Simulation summary

[DFT-HSE06] hafnium zirconate (P2_1), Ag on the Zr site (Ag(Zr)), alloy with ordered site occupancies: most positive thermodynamically stable charge state = 1 e, minimum stable charge state = -3 e
[DD-RSH-CAM] polar orthorhombic zirconium(IV) oxide, Zn on the Zr site (Zn(Zr)): most positive thermodynamically stable charge state = 2 e, minimum stable charge state = -2 e
[DFT-HSE06] antimonselite (diantimony triselenide), interstitial Si (Si(i)) (remark: a further charge may be stable; a lower state may be missing; this method missed its lab check): most positive thermodynamically stable charge state = 4 e, minimum stable charge state = 0.00 e
[DFT-HSE06] MgZnO2 (Pmc2_1), Bi on the Mg site (Bi(Mg)), alloy with ordered site occupancies (remark: a further charge may be stable): most positive thermodynamically stable charge state = 1 e, minimum stable charge state = 0.00 e
[r²SCAN with HSE06 band edges] ceria (CeO2) (Fm-3m), Gd on Ce's site (remark: this method missed its lab check): most positive thermodynamically stable charge state = 2 e, minimum stable charge state = -1 e
[r²SCAN with HSE06 band edges] B-Nb2O5 (C2/c), Se on O's site, on the 8f site with 2 Nb neighbours at a mean 1.94 Å (remark: a further charge may be stable): most positive thermodynamically stable charge state = 6 e, minimum stable charge state = 0.00 e
[DFT-HSE06] Ge4SeS3 (P-1), Cu on the Ge site (Cu(Ge)), ordered alloy, Wyckoff position 2i with 2 S and 1 Se neighbors at an average distance of 2.48 Å (remark: this method missed its lab check): most positive thermodynamically stable charge state = 0.00 e
[DD-RSH-CAM] Al4Sb3As (P-43m), S on the As site (S(As)), alloy with ordered site occupancies (remark: this method missed its lab check): most positive thermodynamically stable charge state = 1 e, minimum stable charge state = 0.00 e
[DFT-HSE06] Y3Al5O12 garnet, Bi on Al's site, on the 16a site with 6 O neighbours at a mean 1.92 Å (remark: a further charge may be stable): most positive thermodynamically stable charge state = 2 e, minimum stable charge state = 0.00 e
[DFT-HSE06] rhombohedral diantimony tritelluride, Pt on the Sb site (Pt(Sb)) (remark: a charge may not be stable; a further charge may be stable; this method missed its lab check): most positive thermodynamically stable charge state = 1 e
[DFT-HSE06] InAlP2 (P-4m2), Sn on the P site (Sn(P)) (remark: not checked against measurements): most positive thermodynamically stable charge state = 1 e, minimum stable charge state = -1 e
[r²SCAN with HSE06 band edges] Aurivillius-phase SrBi2Ta2O9 (Cmc21), Li on Sr's site (remark: this method missed its lab check): most positive thermodynamically stable charge state = 1 e, minimum stable charge state = -1 e